AgNCO (space group R3m), at the lattice parameters of NaNCO by hybrid DFT (HSE06) → mean distance to the nearest neighbour 1.480 Å, mean distance from the Ag site to its 6 nearest neighbours 2.498 Å
Ga₃In₈ (space group C2/m), at the lattice parameters of In₈Sn₃ by DFT (r2SCAN) → mean distance to the nearest neighbour 3.194 Å, mean distance from the Ga site to its 12 nearest neighbours 3.347 Å
Fe₃VTa₂ (space group R3̄m), +4.5% biaxial (0001) strain at constant perpendicular cell length by DFT (PBEsol) → mean distance to the nearest neighbour 2.511 Å, shortest distance from V to its first shell of neighbours 2.389 Å, longest distance from V to its first shell of neighbours 2.389 Å
C₂H₁₂F₆N₆Ti (space group C2/m), +2.4% biaxial (001) strain at constant perpendicular cell length by HSE06+D3 → mean distance to the nearest neighbour 1.259 Å, shortest distance from Ti to its first shell of neighbours 1.875 Å, longest distance from Ti to its first shell of neighbours 1.876 Å
C6H8Cl2N2Pd (space group P2/c), +2% biaxial strain in the (010) plane, other dimensions held by r2SCAN+rVV10 → mean distance to the nearest neighbour 1.278 Å, shortest distance from N to its first shell of neighbours 1.024 Å, longest distance from N to its first shell of neighbours 1.028 Å
Ag₃Au₂ (space group Immm), applied [010]–[100] shear of +1.8% by DFT (r2SCAN) → mean distance to the nearest neighbour 2.880 Å, shortest distance from Ag to its first shell of neighbours 2.880 Å, longest distance from Ag to its first shell of neighbours 2.939 Å
V3TeSe5 (space group Cm), on the lattice of Ta3TeSe5 by r2SCAN+D3(BJ) → mean distance to the nearest neighbour 2.478 Å, mean distance from the V site to its first shell of neighbours 2.533 Å
ordered Pb₃Zn₂Se₂Te₀.₅S₂.₅ (space group Pm), at the lattice parameters of Pb₆Sn₄Se₄TeS₅ by DFT (r2SCAN) → mean distance to the nearest neighbour 2.637 Å, mean distance from the Zn site to its 6 nearest neighbours 2.904 Å
TlSrF3 (space group Pm-3m), on the lattice of TlYbF3 by hybrid DFT (HSE06) (remark: doubtful: two programs disagree under PBEsol) → mean distance to the nearest neighbour 2.385 Å, mean distance from the Sr site to its 6 nearest neighbours 2.202 Å
Pt2Si3 (space group P63/mmc), +1% uniaxial strain along [11-20], other dimensions held by DFT (r2SCAN) → mean distance to the nearest neighbour 2.468 Å, shortest distance from Si to its first shell of neighbours 2.424 Å, longest distance from Si to its first shell of neighbours 2.755 Å
manganese monosulfide (space group P6₃mc), at the lattice parameters of MgS by hybrid DFT (HSE06) → mean distance to the nearest neighbour 2.448 Å, mean distance from the Mn site to its 4 nearest neighbours 2.450 Å
Lu6Se5 (space group C2/m), +1.6% biaxial strain in the (001) plane, other dimensions held by DFT (r2SCAN) → mean distance to the nearest neighbour 2.814 Å, shortest distance from Lu to its first shell of neighbours 2.811 Å, longest distance from Lu to its first shell of neighbours 2.961 Å
Ni₇Pt (space group P6̄m2), at the lattice parameters of CoNi₇ by DFT (PBEsol) → mean distance to the nearest neighbour 2.421 Å, mean distance from the Pt site to its 12 nearest neighbours 2.461 Å